Simulation summary

Formula & Case & Theory & Remark & Fraction of the band's vibrational character from the assigned motion [%] \\
\hline
α-cristobalite SiO2(101) with 4.9 single silanols per nm² & band of the rock of CH3 bonded to C (mixed with the C-C stretch of CH3 bonded to C; the 3rd highest in wavenumber of 5 such; 6 modes per cell) at the reacting site after the step O-H* + Hf(OiPr)4 → O-Hf(OiPr)3* + iPrOH, 1.6 nm² cell & r2SCAN+rVV10 & the product may have lower forms & 72 \\